orthorhombic Ca$_2$CdP$_2$ (No. 36), (130) slab by r2SCAN+rVV10 → surface energy 0.91 J/m2
tetragonal Zr$_3$Ge$_2$ (No. 127) by r2SCAN+rVV10 → bulk modulus 133 GPa
tetragonal CTe$_2$ (No. 122) by r2SCAN+rVV10 → magnetic moment 0.00 μB/atom
Al2Si2O7 (C2/c) by DD-RSH-CAM → calculated excess of the least direct gap over the band gap by DD-RSH-CAM 0.00 eV